DFT results

Crystal; Case; Method; Remark; Result
P in place of one Si atom 1.5 Å below the Si-terminated CoSi2(111) surface; -; BEEF-vdW on rescaled rev-vdW-DF2 geometries; "the same calculation in rev-vdW-DF2 missed its lab check on pure metals; the thin clean slab is slightly more stable with its upper planes slid"; "energy change on replacing one silicon atom with phosphorus drawn from gaseous PH₃ less 3/2 H₂, the removed atom going to solid silicon -0.09 eV; energy of the impurity at this site relative to the same kind of site 6.1 Å deep (negative means more stable here) -0.04 eV"
Zr substituting for one Si atom in the outermost atomic layer of Si-terminated NiSi₂(111); -; rev-vdW-DF2; this method missed its lab check on pure metals; "ΔE_sub (Zr from Zr(s), Si to Si(s)) 0.22 eV; energy of the impurity at this site relative to the same kind of site 4.6 Å deep (negative means more stable here) 0.12 eV"
O in place of one Al atom 2.5 Å below the Al/Sc-terminated Al3Sc(111) surface; O relaxes off the site; rev-vdW-DF2; "this method missed its lab check on pure metals; metastable, as the impurity lies lower away from the site"; "substitution energy of O for Al (O referenced to gas-phase H₂O minus H₂, Al to solid Al) 0.09 eV; energy of the impurity at this site relative to the same kind of site 4.9 Å deep (negative means more stable here) -0.15 eV"
single substitutional C impurity in the surface plane of Rh(111); C relaxes off the site; RPBE on rescaled rev-vdW-DF2 geometries; "the same calculation in rev-vdW-DF2 missed its lab check on pure metals; metastable, as the impurity lies lower away from the site"; "substitution energy E_subst with CH₄ gas minus 2 H₂ as the C source and solid Rh as the Rh sink 2.91 eV; energy of the impurity at this site relative to the same kind of site 4.3 Å deep (negative means more stable here) -0.82 eV"
Ru-doped W(100) (one substitutional dopant, site 1.5 Å below the surface); -; RPBE on rescaled rev-vdW-DF2 geometries; the same calculation in rev-vdW-DF2 missed its lab check on pure metals; "ΔE_sub (Ru from Ru(s), W to W(s)) 0.57 eV; energy of the impurity at this site relative to the same kind of site 4.6 Å deep (negative means more stable here) 0.01 eV"
S-doped Pd(100) (one substitutional dopant, site 1.9 Å below the surface); S relaxes off the site; BEEF-vdW on rescaled rev-vdW-DF2 geometries; the same calculation in rev-vdW-DF2 missed its lab check on pure metals; "substitution energy of S for Pd (S referenced to gas-phase H₂S minus H₂, Pd to solid Pd) -0.27 eV; energy of the impurity at this site relative to the same kind of site 3.9 Å deep (negative means more stable here) -0.36 eV"
substitutional O at the Si site 2.6 Å below the Si-terminated (011) surface of MnP-type RhSi; axes b < a < c, O relaxes off the site; r²SCAN+rVV10 on rescaled rev-vdW-DF2 geometries; the same calculation in rev-vdW-DF2 missed its lab check on pure metals; "substitution energy of O for Si (O referenced to gas-phase H₂O minus H₂, Si to solid Si) 4.25 eV; energy of the impurity at this site relative to the same kind of site 4.2 Å deep (negative means more stable here) 0.30 eV"
F in place of one Al atom 4.1 Å below the Al/Co-terminated CoAl(110) surface; F relaxes off the site; RPBE on rescaled rev-vdW-DF2 geometries; the same calculation in rev-vdW-DF2 missed its lab check on pure metals; F-for-Al substitutional energy with μ(F) = E(HF, gas) − ½E(H₂, gas) and μ(Al) = E(solid Al) per atom 5.52 eV
substitutional N at the Ni site 2.1 Å below the Al/Ni-terminated NiAl(110) surface; N relaxes off the site; rev-vdW-DF2; "this method missed its lab check on pure metals; metastable, as the impurity lies lower away from the site"; "formation energy of substitutional N on the Ni site relative to NH₃(g) − 3/2 H₂(g) and ferromagnetic Ni(s) 2.07 eV; energy of the impurity at this site relative to the same kind of site 4.2 Å deep (negative means more stable here) 0.01 eV"
W-doped Cu(111) (one substitutional dopant, site 2.1 Å below the surface); -; RPBE on rescaled rev-vdW-DF2 geometries; the same calculation in rev-vdW-DF2 missed its lab check on pure metals; "ΔE_sub (W from W(s), Cu to Cu(s)) 2.24 eV; energy of the impurity at this site relative to the same kind of site 4.1 Å deep (negative means more stable here) 0.10 eV"
P in place of one Ta atom 3.3 Å below the N-terminated ε-TaN(10-11) surface; -; RPBE on rescaled rev-vdW-DF2 geometries; the same calculation in rev-vdW-DF2 missed its lab check on pure metals; energy change on replacing one tantalum atom with phosphorus drawn from gaseous PH₃ less 3/2 H₂, the removed atom going to solid tantalum 4.19 eV
Al substituting for one Ta atom at a depth of 1.3 Å in Al-terminated Al₃Ta(110); -; r²SCAN+rVV10 on rescaled rev-vdW-DF2 geometries; the same calculation in rev-vdW-DF2 missed its lab check on pure metals; "ΔE_sub (Al from Al(s), Ta to Ta(s)) 1.68 eV; energy of the impurity at this site relative to the same kind of site 4.0 Å deep (negative means more stable here) -0.62 eV"
hafnium substituted for one aluminum atom 5.5 Å beneath the aluminum-terminated (110) surface of gamma TiAl; indices of the four-atom cell; RPBE on rescaled rev-vdW-DF2 geometries; the same calculation in rev-vdW-DF2 missed its lab check on pure metals; ΔE_sub (Hf from Hf(s), Al to Al(s)) 1.38 eV
B in place of one Ru atom in the top plane of the Ru(0001) surface; -; RPBE on rescaled rev-vdW-DF2 geometries; the same calculation in rev-vdW-DF2 missed its lab check on pure metals; "energy change on replacing one ruthenium atom with boron drawn from gaseous BH₃ less 3/2 H₂, the removed atom going to solid ruthenium -0.19 eV; energy of the impurity at this site relative to the same kind of site 4.2 Å deep (negative means more stable here) -1.32 eV"
Br substituting for one Si atom in the outermost atomic layer of Si-terminated ZrSi₂(021); axes c < a < b, Br relaxes off the site; RPBE on rescaled rev-vdW-DF2 geometries; the same calculation in rev-vdW-DF2 missed its lab check on pure metals; "Br-for-Si substitutional energy with μ(Br) = E(HBr, gas) − ½E(H₂, gas) and μ(Si) = E(solid Si) per atom -1.54 eV; energy of the impurity at this site relative to the same kind of site 5.6 Å deep (negative means more stable here) -4.47 eV"
single W_Ir defect on a site 2.2 Å under the stepped (211) surface of Ir; -; rev-vdW-DF2; this method missed its lab check on pure metals; "ΔE_sub (W from W(s), Ir to Ir(s)) -1.42 eV; energy of the impurity at this site relative to the same kind of site 4.6 Å deep (negative means more stable here) -0.34 eV"
B in place of one Rh atom 0.2 Å below the Al/Rh-terminated RhAl(110) surface; -; RPBE on rescaled rev-vdW-DF2 geometries; the same calculation in rev-vdW-DF2 missed its lab check on pure metals; "energy change on replacing one rhodium atom with boron drawn from gaseous BH₃ less 3/2 H₂, the removed atom going to solid rhodium 2.48 eV; energy of the impurity at this site relative to the same kind of site 4.3 Å deep (negative means more stable here) -1.15 eV"
Pd in place of one Si atom 2.5 Å below the Ni/Si-terminated NiSi(111) surface; axes b < a < c; r²SCAN+rVV10 on rescaled rev-vdW-DF2 geometries; the same calculation in rev-vdW-DF2 missed its lab check on pure metals; "ΔE_sub (Pd from Pd(s), Si to Si(s)) 1.22 eV; energy of the impurity at this site relative to the same kind of site 4.9 Å deep (negative means more stable here) -0.23 eV"
Al/Ir-terminated (110) face of IrAl with one copper atom substituted at a top-layer aluminum site; -; BEEF-vdW on rescaled rev-vdW-DF2 geometries; the same calculation in rev-vdW-DF2 missed its lab check on pure metals; "ΔE_sub (Cu from Cu(s), Al to Al(s)) 1.99 eV; energy of the impurity at this site relative to the same kind of site 4.4 Å deep (negative means more stable here) 0.01 eV"
Ru in place of one N atom 2.1 Å below the TiN(100) surface; Ru relaxes off the site; rev-vdW-DF2; this method missed its lab check on pure metals; "substitution energy (Ru taken from solid Ru, N returned to gaseous NH3 minus 3/2 H2) 6.90 eV; energy of the impurity at this site relative to the same kind of site 4.3 Å deep (negative means more stable here) -0.69 eV"
Ni(100) (FM state) with Ti on one Ni site 1.7 Å deep; -; r²SCAN+rVV10 on rescaled rev-vdW-DF2 geometries; the same calculation in rev-vdW-DF2 missed its lab check on pure metals; "Ti-on-Ni substitutional formation energy E_form with chemical potentials from the elemental solids (Ni ferromagnetic) -1.38 eV; energy of the impurity at this site relative to the same kind of site 5.2 Å deep (negative means more stable here) -0.13 eV"
single substitutional Hf impurity in the surface plane of Al(111); -; RPBE on rescaled rev-vdW-DF2 geometries; the same calculation in rev-vdW-DF2 missed its lab check on pure metals; "ΔE_sub (Hf from Hf(s), Al to Al(s)) -0.55 eV; energy of the impurity at this site relative to the same kind of site 4.7 Å deep (negative means more stable here) 0.52 eV"
Cl_Si in C54-TiSi₂(131) (Si/Ti termination, site depth 2.8 Å); axes a < b < c; r²SCAN+rVV10 on rescaled rev-vdW-DF2 geometries; the same calculation in rev-vdW-DF2 missed its lab check on pure metals; "Cl-for-Si substitutional energy with μ(Cl) = E(HCl, gas) − ½E(H₂, gas) and μ(Si) = E(solid Si) per atom 1.79 eV; energy of the impurity at this site relative to the same kind of site 4.6 Å deep (negative means more stable here) 0.07 eV"
single substitutional W impurity in the surface plane of Ti(0001); -; rev-vdW-DF2; "this method missed its lab check on pure metals; magnetic, but relaxed without spin"; ΔE_sub (W from W(s), Ti to Ti(s)) 0.64 eV